First-principles data

At the DFT-PBEsol level, an Ti(0001) substrate with a pseudomorphic Co coating (remark: the same calculation in r2SCAN+rVV10 missed its lab check on wetting; the slab's magnetism may be an artefact) shows a ΔEf (ML 1) per atom vs. unstrained bulk metal, negative for wetting of 0.12 eV, a ΔEf (ML 2) per atom vs. unstrained bulk metal of 0.80 eV, a ΔEf (ML 3) per atom vs. unstrained bulk metal of 0.47 eV, a surface energy change Δγ at 1 ML, with the film metal referenced to its bulk of 0.27 J m⁻², a cohesive energy per atom of the first monolayer on the substrate, including film–substrate bonding, vs. free atoms (positive = bound) of 5.70 eV and an energy per film atom to move the first monolayer from on top of the substrate to just below its top layer of -0.29 eV.
According to DFT-PBEsol, an W(110) substrate with a pseudomorphic Fe coating (remark: the same calculation in r2SCAN+rVV10 missed its lab check on wetting) has a ΔEf (ML 1) per atom vs. unstrained bulk metal, negative for wetting of -0.07 eV, a ΔEf (ML 2) per atom vs. unstrained bulk metal of 0.12 eV, a ΔEf (ML 3) per atom vs. unstrained bulk metal of 0.31 eV, a surface energy change Δγ at 1 ML, with the film metal referenced to its bulk of -0.16 J m⁻², a cohesive energy per atom of the first monolayer on the substrate, including film–substrate bonding, vs. free atoms (positive = bound) of 5.73 eV and an energy per film atom to move the first monolayer from on top of the substrate to just below its top layer of 0.52 eV.
According to r²SCAN+rVV10, pseudomorphic Fe on clean ZrN(100) (remark: this method missed its lab check on wetting) has a ΔEf (ML 1) per atom vs. unstrained bulk metal, negative for wetting of 1.25 eV, a ΔEf (ML 2) per atom vs. unstrained bulk metal of -0.40 eV, a ΔEf (ML 3) per atom vs. unstrained bulk metal of 0.28 eV, a surface energy change Δγ at 1 ML, with the film metal referenced to its bulk of 1.91 J m⁻² and a cohesive energy per atom of the first monolayer on the substrate, including film–substrate bonding, vs. free atoms (positive = bound) of 3.64 eV.
According to RPBE, pseudomorphic Ta on bare θ-TaN(0001), ending in Ta (remark: the same calculation in r2SCAN+rVV10 missed its lab check on wetting) has a ΔEf (ML 1) per atom vs. unstrained bulk metal, negative for wetting of -0.15 eV, a ΔEf (ML 2) per atom vs. unstrained bulk metal of 0.11 eV, a ΔEf (ML 3) per atom vs. unstrained bulk metal of 0.11 eV, a surface energy change Δγ at 1 ML, with the film metal referenced to its bulk of -0.32 J m⁻² and a cohesive energy per atom of the first monolayer on the substrate, including film–substrate bonding, vs. free atoms (positive = bound) of 7.63 eV.
At the rev-vdW-DF2 level, an Nb(100) substrate with a pseudomorphic Pt coating (remark: the same calculation in r2SCAN+rVV10 missed its lab check on wetting) shows a ΔEf (ML 1) per atom vs. unstrained bulk metal, negative for wetting of -1.56 eV, a ΔEf (ML 2) per atom vs. unstrained bulk metal of 0.01 eV, a ΔEf (ML 3) per atom vs. unstrained bulk metal of 0.31 eV, a surface energy change Δγ at 1 ML, with the film metal referenced to its bulk of -2.30 J m⁻² and an energy per film atom to move the first monolayer from on top of the substrate to just below its top layer of 0.87 eV.
At the DFT-PBEsol level, an Pd(100) substrate with a pseudomorphic Ta coating (remark: the same calculation in r2SCAN+rVV10 missed its lab check on wetting) shows a ΔEf (ML 1) per atom vs. unstrained bulk metal, negative for wetting of 0.18 eV, a ΔEf (ML 2) per atom vs. unstrained bulk metal of -0.35 eV, a ΔEf (ML 3) per atom vs. unstrained bulk metal of 0.32 eV, a surface energy change Δγ at 1 ML, with the film metal referenced to its bulk of 0.37 J m⁻², a cohesive energy per atom of the first monolayer on the substrate, including film–substrate bonding, vs. free atoms (positive = bound) of 8.76 eV and an energy per film atom to move the first monolayer from on top of the substrate to just below its top layer of -1.45 eV.
At the RPBE level, pseudomorphic Al on Au(100) (remark: the same calculation in r2SCAN+rVV10 missed its lab check on wetting) shows a ΔEf (ML 1) per atom vs. unstrained bulk metal, negative for wetting of -0.10 eV, a ΔEf (ML 2) per atom vs. unstrained bulk metal of -0.12 eV, a ΔEf (ML 3) per atom vs. unstrained bulk metal of 0.07 eV, a surface energy change Δγ at 1 ML, with the film metal referenced to its bulk of -0.19 J m⁻², a cohesive energy per atom of the first monolayer on the substrate, including film–substrate bonding, vs. free atoms (positive = bound) of 3.26 eV and an energy per film atom to move the first monolayer from on top of the substrate to just below its top layer of -0.84 eV.
At the DFT-PBEsol level, pseudomorphic Ni on clean TiN(100) (remark: the same calculation in r2SCAN+rVV10 missed its lab check on wetting) shows a ΔEf (ML 1) per atom vs. unstrained bulk metal, negative for wetting of 1.17 eV, a ΔEf (ML 2) per atom vs. unstrained bulk metal of 0.01 eV, a ΔEf (ML 3) per atom vs. unstrained bulk metal of 0.00 eV, a surface energy change Δγ at 1 ML, with the film metal referenced to its bulk of 2.10 J m⁻² and a cohesive energy per atom of the first monolayer on the substrate, including film–substrate bonding, vs. free atoms (positive = bound) of 4.29 eV.